{"formula": "Sc2Ti2O7", "sg": "Fd-3m, cubic", "xc": "PBEsol", "calculated energy gap [eV]": 2.29}
{"formula": "La2Pt8NiPd", "sg": "P6/mmm, hexagonal", "case": "(10-10) biaxial strain, ε = +1%", "xc": "r2SCAN", "calculated energy gap [eV]": 0.00}